Computed values

Sc2Mn2Ga2C (C2/m, no. 12), biaxially strained by -1.6% in the (001) plane
functional: DFT (r2SCAN)
volume per atom: 14 A^3/atom

vanadium aluminum carbide MAX phase (P63/mmc, no. 194), (10-10) in-plane biaxial strain of +2.25%, no out-of-plane cell relaxation
functional: DFT (r2SCAN)
electronic DOS in a window of about ±0.2 eV centered on the Fermi energy: 0.582 states/eV per atom
ΔE vs. the undeformed cell: 15.91 meV per atom
average in-plane stress (tensile positive): 9.126 GPa